Al<sub>3</sub>As<sub>2</sub>Sb [#156], -4.5% biaxial (11-20) strain at constant perpendicular cell length by DFT-PBE (remark: without LO-TO splitting) -> highest phonon wavenumber at q = 0 (without LO–TO splitting) 400 1/cm
ScB3N4 [Imm2], at 3 GPa by rev-vdW-DF2 -> calculated smallest valence-to-conduction band gap at the same k-point 1.213 eV
Ca<sub>2</sub>LaTaO<sub>6</sub> [#87] by DFT-PBEsol -> V/N 14.3 Å^3/atom
2H-SiGe, biaxially strained by -2.4% in the (11-20) plane by PET-OMAD-S (machine-learned potential) -> lowest ω<sub>opt</sub>(Γ) (< 0 if imaginary) 58.11 1/cm
CdS, sheet by DFT-PBE -> valence band maximum below the vacuum level 5.26 eV
beta-Y2Si2O7 [C2/m], +1% uniaxial strain along [001] by DFT-PBEsol -> directionally averaged hole effective mass (harmonic mean) 2.629 m_e, E<sub>strain</sub> 0.426 meV/atom, uniaxial normal stress (compression negative) 1.198 GPa
Pb<sub>2</sub>HfSnO<sub>6</sub> [#123], external pressure of 10 GPa by DFT-HSE06 -> calculated smallest valence-to-conduction band gap at the same k-point 3.645 eV
TaWC<sub>2</sub> [#166], -1.2% axial strain in the [1-100] direction by MACE-MPA-0 (machine-learned potential) -> V/N 10.8 Å^3/atom